Computed values

With revPBE0, we obtain for Pb₄S₃SeSnTe [Imm2, no. 44] (remark: doubtful: the cell and its end members may not have kept one structure) an energy of mixing from Pb4SnS3Se2 and Pb4SnS3Te2 in the Imm2 structure of 1.057 meV/atom. With r²SCAN, we obtain for Cu₂InPd₂Sn [I4mm, no. 107] (+1.6% (110) biaxial strain) a strain normal to the (110) plane of -1.319 %. Calculations on HLiSZn [R3̄m, no. 166] with HSE yield a calculated smallest direct gap of 4.354 eV and a hole mass (harmonic mean over directions) of 0.600 m_e. With PET-OMat-S (machine-learned potential), we obtain for AuGa₆La [P4/mmm, no. 123] (-2% (100) biaxial strain) (remark: without LO-TO splitting) a highest zone-center phonon frequency of 249 cm⁻¹. Calculations on Ca₄F₄SeTe [Cmmm, no. 65] with PET-MAD-S 1.6+D3(BJ) (machine-learned potential) yield a shear modulus (Hill average) of 34.71 GPa, a Young's modulus (Hill average) of 87.69 GPa, a highest zone-centre vibration of the computed cell of 384.0 cm⁻¹, an energy of mixing from Ca2TeF2 and Ca2SeF2 in the I4/mmm structure of 7.244 meV/atom, a Poisson's ratio (Hill average) of 0.263 and a longitudinal speed of sound in a polycrystal of 5.192 km/s. With r2SCAN+rVV10, we obtain for CaNi₂Si [Pmmn, no. 59] (same cell size and shape as BaNi₂Si) a density of states within about 0.2 eV of the Fermi level of 0.450 states/eV per atom. Calculations on CuInS₄Si [I4̄, no. 82] with LDA yield a formation energy of -0.7 eV per atom. Calculations on Ag₂CaCl₆Pb [R3, no. 146] with GGA-PBEsol (remark: doubtful) yield a hole mass (harmonic mean over directions) of 1.302 m_e. Calculations on IrMoPtW [Pmmm, no. 47] with SevenNet-l3i5 (machine-learned potential) yield a volume of 15 Å³ per atom. With r²SCAN, we obtain for B₂S₆SnTi [R3̄, no. 148] a lowest optical phonon at the zone centre (negative if imaginary) of 45.77 cm⁻¹. Calculations on MgN₂Sc₂Y₄Zn [I4/mmm, no. 139] with r²SCAN yield a formation energy of -0.9 eV per atom. With TASK, we obtain for LaLiS₂ [R3m, no. 160] a mean electron effective mass of 1.14 electron masses.